Computed values

| Crystal | Symmetry | Case | Theory | Remark | Result |
|---|---|---|---|---|---|
| TlGaS2 | P3m1 | sheet, 1 layer | PBEsol+D3 | doubtful | IP 6.44 eV |
| ordered Hf0.25Ti0.75O2 | #71 | - | DFT (PBEsol) | - | volume per atom 10.8 Å3/atom |
| Mo3ReS8 | #25 | neutral Mo-site vacancy (site 3 of 3), 24-atom host supercell, chemical potentials taken from the elemental phases | DFT-LDA | doubtful: it includes the strain energy of another functional's geometry | defect formation enthalpy ΔH_f 6.76 eV |
| Cd2Hg2MgZnTe6 | #5 | - | r2SCAN meta-GGA | - | harmonic mean of the directional hole effective masses 0.180 m0; formation energy referenced to the Imm2 phases of CdHgZnTe3 and CdHgMgTe3 0.281 meV/atom |
| HfGeO4 | #65 | neutral O-site vacancy (next to 1 Ge and 2 Hf), -0.8% biaxial epitaxial strain on (010) (ordered-phase indexing), 24-atom simulation cell, elemental phases as reference | MACE-MPA-0 (machine-learned potential) | - | defect formation enthalpy ΔH_f 5.38 eV |
| monoclinic GaAlO3 | C2/m | (100) surface, 17.5 Å film | DFT-LDA | - | electron affinity (EA) 4.04 eV |
| ordered Pt2Si0.5Ge0.5 | #65 | - | DFT (PBEsol) | doubtful: it includes the strain energy of another functional's geometry | formation energy referenced to the I4/mmm phases of Pt2Si and Pt2Ge 7.010 meV/atom |
| TaVN2 | #174 | Nb replacing Ta (site 1 of 3), with 16.7% niobium | r2SCAN meta-GGA | - | unit-cell edge length a 5.069 Å; unit-cell edge length c 5.662 Å; average distance from the impurity site to the 6 nearest atoms 2.166 Å; lattice volume change on a per-atom basis -0.056 % |
| ordered In0.875Ga0.125As | #25 | N replacing As (site 5 of 6), 1/16 substitution | PBEsol+D3(BJ) | doubtful: it includes the strain energy of another functional's geometry | substitutional energy 1.09 eV |
| WSnTe4 | Imma | - | r2SCAN meta-GGA | - | volume per atom 32.6 Å3/atom |
| baddeleyite-type NbNO | P21/c | (010) surface, 5.0 Å film | HSE06@PBE | - | IP 3.93 eV |
| (0001)-oriented Ti3S4 surface | #176 | 5.0 Å slab | DFT (PBE) | doubtful: it includes the strain energy of another functional's geometry | E_surf 0.97 J m⁻² |
| (11-20)-oriented AuAg6 surface | #148 | 3.8 Å slab | DFT (PBEsol) | - | E_surf 1.15 J m⁻² |
| MgCdZnO3 | #156 | Cu replacing Mg, -1% (0001) epitaxial strain, dopant fraction 1/4 | DFT (PBEsol) | - | substitutional energy 4.88 eV |
| SnPtS2Se2 | Pm | sheet, 1 layer | r2SCAN meta-GGA | doubtful | electron affinity (EA) 4.63 eV |
| ordered Hf0.5Zr0.5Si | #11 | - | PET-MAD-S 1.6 (machine-learned potential) | without LO-TO splitting | highest Γ-point phonon frequency 404 1/cm |